r²SCAN run on MnCr₂TaO₈, slab cut parallel to the (010) plane, about 10 Å thick (on the ordered crystal's own axes), with Se for the outermost O finished: average DOS within approximately ±0.2 eV of the Fermi level = 0.345 states/eV per atom, spin polarisation of the electronic states near the Fermi level = 78.01 %, maximum local spin moment = 3.232 Bohr magnetons
r²SCAN run on Nb₅S₄ (space group I4/m), point defect Te_S, 1 in 12 finished: average DOS within approximately ±0.4 eV of the Fermi level = 0.484 states/eV per atom